DFT results

According to PET-OMat-S (machine-learned potential), Cr3NbHf2N6 in P3m1 has a lowest zone-center optical phonon frequency (negative if imaginary) of 59.58 cm^-1.

At the GGA-PBEsol level, In2VF6 in C2/m (ferromagnetically ordered) shows a volume of 16.3 Å³/atom.

According to SevenNet-0 (machine-learned potential), Nb3Au5 in P4/mmm (remark: without LO-TO splitting) has an ω_max(Γ) of 173 cm^-1.

According to HSE06, SrCuGa in P63/mmc has a lowest zone-center optical phonon frequency (negative if imaginary) of 67.16 cm^-1.

At the GGA-PBEsol level, TeS in P63mc shows an electronic DOS in a window of about ±0.2 eV centered on the Fermi energy of 0.385 states/eV per atom, a ⟨v_F⟩ of 2.554 10⁵ m/s and a relative energy vs. the P1 polymorph of 411.2 meV/atom.

According to r²SCAN, MnGa2Al6 in P-62m (+2% uniaxial strain along [0001]) has a strain energy of 2.289 meV/atom and an axial stress under uniaxial loading (tensile positive) of 2.249 GPa.

At the GGA-PBEsol level, Hf4Fe3Rh in Pmmm shows a ΔH_f of -0.48 eV atom⁻¹.

According to r²SCAN, InGaPSb in P2221 has a θ_D^el of 279.1 K.

At the HSE12s level, Ta6V2Au in Immm shows an electronic DOS in a window of about ±0.2 eV centered on the Fermi energy of 0.735 states/eV per atom.

According to HSE06, CoIn4 in Im-3m has a bulk modulus B of 54 GPa.

According to HSE06, CaBi2TiO6 in R3 (at 4 GPa) has a relative volume change of -4.735 %.

According to PET-OMat-S (machine-learned potential), Ta4VMn5 in P4/mmm (-1% equibiaxial strain in (001)) has a volume of 13.7 Å³/atom.

According to HSE06, C4H12Cl2CoN20 in P4nc (at p = 16 GPa) has a lowest zone-center optical phonon frequency (negative if imaginary) of 72.18 cm^-1.

According to LDA, TaGe in P63/mmc has a volume of 21.0 Å³/atom.

At the MACE-MPA-0 (machine-learned potential) level, MoW3Te8 in Cc (remark: doubtful: it includes the strain energy of another functional's geometry) shows a configurational energy (Pm ordering taken as zero) of -0.057 meV/atom.

At the BEEF-vdW level, Fe4Pt3Pd2 in C2/m shows a net spin moment of 1.51 Bohr magnetons per atom.